With HSEsol, we obtain for ordered Sc0.4In0.2Ga0.4N (I4mm, No. 107) a volume per atom of 11 A^3/atom.